LAK on r2SCAN geometries predicts that an H atom (neighbours Ga at 1.69 Å (which has 4 O), In at 2.21 Å (5 O); nearest O at 2.42 and 2.55 Å) at an O vacancy holding two H (charge +2; as one H on metal and a hydroxyl; the missing O was bonded to 1 In and 2 Ga; nearest metals Ga at 1.9 Å, Ga at 2.1 Å, In at 2.3 Å, Zn at 2.9 Å and Zn at 3.1 Å) in amorphous-phase InGaZnO4 (remark: such values missed their lab check, which had only other elements; a learned potential made the glass; includes a lasting rearrangement of the glass) has a ²H quadrupole coupling constant C_Q of 0.057 MHz and a quadrupole asymmetry parameter η of 0.23.